r2SCAN meta-GGA run on Ni5PbAs in P4/mmm, No. 123 finished: lattice parameter a = 3.778 Å, c lattice constant = 6.493 Å, mass density = 10.31 g/cm^3, mean nearest-neighbour distance = 2.423 Å, average bond length from Pb to its 12 closest atoms = 2.673 Å
r2SCAN meta-GGA run on V4AuSiC2 in P-6m2, No. 187 finished: lattice parameter a = 2.947 Å, c lattice constant = 12.57 Å
r2SCAN meta-GGA run on Cu3AlS4 in I-42m, No. 121 finished: lattice parameter a = 5.207 Å, c lattice constant = 10.56 Å
HSE06 hybrid DFT run on orthorhombic bismuth chromite, Si_Bi defect, 1 of 8 replaced (remark: not the ground state) finished: lattice parameter a = 5.465 Å, lattice parameter b = 7.708 Å, c lattice constant = 5.412 Å, avg. dopant–NN distance (8 neighbors) = 2.319 Å, relative change in mean atomic volume = -1.470 %
r2SCAN meta-GGA run on TaFe4Zn in F-43m, Zr substituting for Ta, 1 in 4 finished: lattice parameter a = 6.766 Å, avg. dopant–NN distance (16 neighbors) = 2.865 Å, relative change in mean atomic volume = 1.429 %
HSE06 hybrid DFT run on Hf2ZrSiC4 in P3m1, No. 156 finished: lattice parameter a = 3.506 Å, c lattice constant = 10.96 Å
r2SCAN meta-GGA run on L12 TiIr3 in Pm-3m, V substituting for Ti, 1 in 8 finished: lattice parameter a = 3.846 Å, avg. dopant–NN distance (12 neighbors) = 2.695 Å, relative change in mean atomic volume = -0.403 %
DFT (PBEsol) run on FeSbTe in P21/c, No. 14 finished: lattice parameter a = 6.435 Å, lattice parameter b = 6.283 Å, c lattice constant = 6.465 Å, mass density = 8.553 g/cm^3, mean nearest-neighbour distance = 2.499 Å, β angle of the conventional unit cell = 114.9 °; vs measured: density 7.97 g/cm³ (arsenopyrite type, 298 K, X-ray density)
r2SCAN meta-GGA run on Sr2ZrPbO6 in P21/c, Ta substituting for Zr, 1 in 4 finished: lattice parameter a = 5.831 Å, lattice parameter b = 5.929 Å, c lattice constant = 10.14 Å, avg. dopant–NN distance (6 neighbors) = 1.998 Å, relative change in mean atomic volume = 0.578 %
r2SCAN meta-GGA run on Hf2Mo2C3Si in P3m1, No. 156, P_C defect (site 1 of 6), 5.56% P-doped finished: lattice parameter a = 3.211 Å, c lattice constant = 23.07 Å, avg. dopant–NN distance (6 neighbors) = 2.496 Å, relative change in mean atomic volume = 1.845 %
HSE06 hybrid DFT run on benitoite-type BaSi4O9, Pb_Si defect (4-fold site), 1 of 8 replaced finished: lattice parameter a = 6.519 Å, c lattice constant = 9.590 Å, avg. dopant–NN distance (4 neighbors) = 2.032 Å, relative change in mean atomic volume = 5.665 %
r2SCAN meta-GGA run on HfTi5C3 in C2/m, No. 12 finished: lattice parameter a = 9.700 Å, lattice parameter b = 7.076 Å, c lattice constant = 7.971 Å
r2SCAN meta-GGA run on Ga4NP2As in Pmm2, S substituting for As, 1 in 4 finished: lattice parameter a = 3.714 Å, lattice parameter b = 3.741 Å, c lattice constant = 10.49 Å, avg. dopant–NN distance (4 neighbors) = 2.415 Å, relative change in mean atomic volume = -0.147 %
r2SCAN meta-GGA run on Pd2Cu2InSn in I4mm, No. 107 finished: lattice parameter a = 3.861 Å, c lattice constant = 13.41 Å, mass density = 9.526 g/cm^3, mean nearest-neighbour distance = 2.658 Å, min. internuclear distance = 2.615 Å
r2SCAN meta-GGA run on ScAlN2 in P4mm, Ti substituting for Sc (site 1 of 3), 1 in 12 finished: lattice parameter a = 3.056 Å, c lattice constant = 12.69 Å, avg. dopant–NN distance (6 neighbors) = 2.098 Å, relative change in mean atomic volume = -1.045 %
r2SCAN meta-GGA run on InGaAl2S6 in R3, Hg substituting for Al (site 1 of 2), 1 in 6 finished: lattice parameter a = 6.247 Å, c lattice constant = 16.98 Å, avg. dopant–NN distance (6 neighbors) = 2.706 Å, relative change in mean atomic volume = 2.918 %
r2SCAN meta-GGA run on BeCd3S4 in I-42m, No. 121, Hg_Cd defect (site 2 of 2), 1 of 12 replaced finished: lattice parameter a = 5.636 Å, c lattice constant = 11.12 Å, avg. dopant–NN distance (4 neighbors) = 2.556 Å, relative change in mean atomic volume = 0.147 %
HSE06 hybrid DFT run on BaTl2Mo2O8 in R-3m finished: lattice parameter a = 6.162 Å, c lattice constant = 22.04 Å, mass density = 5.953 g/cm^3, mean nearest-neighbour distance = 1.987 Å, average bond length from Mo to its 4 closest atoms = 1.760 Å
r2SCAN meta-GGA run on A15 Ti3Ir, Ta_Ti defect, 1 of 24 replaced finished: lattice parameter a = 5.002 Å, avg. dopant–NN distance (14 neighbors) = 2.918 Å, relative change in mean atomic volume = 0.360 %
r2SCAN meta-GGA run on Ti2V2C3N in R-3m, No. 166 finished: lattice parameter a = 2.980 Å, c lattice constant = 29.12 Å, mass density = 5.509 g/cm^3, mean nearest-neighbour distance = 2.099 Å, min. internuclear distance = 2.084 Å
r2SCAN+D3(BJ) run on ZrSn4S2Se8 in P3m1, No. 156, P_Se defect (site 5 of 8), 1 of 24 replaced finished: lattice parameter a = 3.796 Å, c lattice constant = 30.58 Å, avg. dopant–NN distance (3 neighbors) = 2.580 Å, relative change in mean atomic volume = -0.310 %
r2SCAN meta-GGA run on InAuCuBi in P3m1 finished: lattice parameter a = 4.356 Å, c lattice constant = 5.322 Å
r2SCAN meta-GGA run on V2Co2Au in P4/mbm, No. 127 finished: lattice parameter a = 6.817 Å, c lattice constant = 2.710 Å
r2SCAN meta-GGA run on Ca5Ir3O12 in P-62m, No. 189, Cd_Ca defect (6-fold site), 1 of 10 replaced finished: lattice parameter a = 9.400 Å, c lattice constant = 3.207 Å, avg. dopant–NN distance (6 neighbors) = 2.406 Å, relative change in mean atomic volume = -0.074 %